At the DFT (PBEsol) level, MgZr2Sn [P4/mmm] (remark: without LO-TO splitting) shows a maximum zone-center phonon frequency (no LO-TO splitting) of 269 cm-1.

At the r2SCAN+D3(BJ) level, InSbS3 [C2/m] shows a mh* (harmonic average over directions) of 0.788 mₑ.

According to DFT (PBEsol), Na3TeF [Pm-3m] has a lowest zone-centre optic mode frequency (negative when imaginary) of 107.8 cm-1.

At the HSE06 hybrid DFT level, Cd3BiClI2 [Pm] shows a formation energy from the elements of -0.6 eV per atom.